According to r2SCAN+rVV10, CH3NH3SnI3 [Pm] has a principal component of the electric field gradient at the nitrogen site of 1.15 ×10²¹ V/m², an asymmetry parameter of the electric field gradient at N of 0.42, a magnitude of the N quadrupole coupling constant of 0.569 MHz, a highest pure quadrupole resonance frequency of nitrogen of 0.486 MHz, a principal component of the electric field gradient at the tin site of -3.09 ×10²¹ V/m² and an asymmetry parameter of the electric field gradient at Sn of 0.54.